When orthorhombic magnesium silicon nitride (Pna2₁, no. 33) (at 4 gigapascals) is calculated with HSE, the longest distance from Mg to its first shell of neighbours is 2.101 Å and the change in volume is -2.003 %. When Sr2CaMgCu4Sb4 (C2/m) (+0.5% biaxial strain in the (001) plane) is calculated with r²SCAN, the longest distance from Mg to its first shell of neighbours is 3.228 Å and the strain normal to the (001) plane is -0.294 %. When Zn₃Cd₂MgTe₆ (Cm, no. 8) (-1.5% biaxial strain parallel to (010)) is calculated with r²SCAN, the longest distance from Mg to its first shell of neighbours is 2.769 Å and the strain normal to the (010) plane is 1.301 %. When MgAgAlSe3 (Cm) (-2% uniaxial strain along [010]) is calculated with HSE, the longest distance from Mg to its first shell of neighbours is 2.621 Å and the mean transverse strain is 0.599 %. When Zn₂Pt₃Mg₃ (Immm, no. 71) is calculated with r²SCAN, the longest distance from Mg to its first shell of neighbours is 2.910 Å. We ran HSE on MgTa2S4 (Imm2) (at 16 GPa) and found that its longest distance from Mg to its first shell of neighbours is 2.472 Å and its change in volume is -11.31 %. We ran r²SCAN on Pt₅RhMg₆ (Cmmm, no. 65) (-4.5% uniaxial deformation along [010]) and found that its longest distance from Mg to its first shell of neighbours is 3.510 Å and its mean transverse strain is 2.334 %. When MgCu2SiS4 (Pmn21) is calculated with HSE, the longest distance from Mg to its first shell of neighbours is 2.475 Å. We ran HSE on ordered Mg₀.₂₅Hg₀.₂₅Zn₀.₅Te₀.₂₅Se₀.₇₅ (Cm, no. 8) (-3% biaxial strain parallel to (001)) and found that its longest distance from Mg to its first shell of neighbours is 2.743 Å and its strain normal to the (001) plane is 3.560 %. We ran GGA-PBEsol on MgCdCoAs2O8 (P1) (+1.6% biaxial strain in the (001) plane) and found that its longest distance from Mg to its first shell of neighbours is 2.147 Å and its strain normal to the (001) plane is -0.930 %. We ran HSE on Hg₂MgSTe₂ (Cm, no. 8) (at 1 gigapascals) and found that its longest distance from Mg to its first shell of neighbours is 2.415 Å and its change in volume is -2.158 %. When ordered Mg₀.₂₅Hg₀.₂₅Zn₀.₅Te (Amm2, no. 38) is calculated with HSE, the longest distance from Mg to its first shell of neighbours is 2.787 Å.